Calculated properties

Ca2LaPt2PdGa3 (Amm2), at a pressure of 9 GPa / DFT (PBEsol) / density of states within about 0.2 eV of the Fermi energy 0.531 states/eV per atom
NaTlZn2P2 (P-3m1) / DFT-LDA / m_e* 0.30 m₀
C5H8NO3PS (P2_1/c), at a pressure of 3 GPa / rVV10 (remark: without LO-TO splitting) / highest-frequency Γ mode without LO–TO splitting 3155 cm^-1
In2AlGaSe6 (R3m), under uniaxial strain of +1.5% in the [11-20] direction, other dimensions fixed / HSE06+D3(BJ) / computed bandgap energy 1.3 eV